{"compound": "magnesium silicon arsenide (MgSiAs2)", "space_group": "Pna21", "system": "(010) face, d_slab = 8.4 Å", "method": "GGA-PBE", "ionization energy [eV]": 5.33}
{"compound": "GeSb2Se2Te2", "space_group": "R3m", "system": "free-standing 2D crystal, 2-layer stack", "method": "rev-vdW-DF2", "mean distance to the nearest neighbour [Å]": 2.873, "height between the outermost atoms [Å]": 24.12, "mean spacing of the layers [Å]": 13.41}
{"compound": "W2MoS5Te", "space_group": "Cm", "system": "neutral V_S (site 2 of 5), 27-atom supercell, elemental reference states", "method": "PBE+D3(BJ)", "defect formation energy [eV]": 3.27}
{"compound": "BiSbTe3", "space_group": "C2/m", "system": "free-standing 2D crystal, 1L nanosheet", "method": "PBE0@PBE", "calculated band gap [eV]": 1.78}